DFT results

[SevenNet-l3i5 (machine-learned potential)] Ir5Ni [Cmmm]: E_f = 0.00 eV per atom
[r2SCAN+D3(BJ)] CH3F [P2_1/c]: volume = 8.7 Å³/atom
[SevenNet-0 (machine-learned potential)] Cl6K2NaY [R-3], ε_biax = +1.5% in the (0001) plane: E(ε) − E(0) = 1.239 meV/atom, average in-plane stress (tensile positive) = 0.430 GPa
[CAM-B3LYP] BiBr2Ca8SbTe4 [C222]: calculated electronic band gap = 3.74 eV